First-principles data

Task: estimate the BEEF-vdW result for BaSrCo4O6 (space group C2/m).
Answer: density of states within about 0.4 eV of the Fermi level 0.828 states/eV per atom, spin polarisation near the Fermi level -68.29 % and largest spin moment on one atom 1.391 μB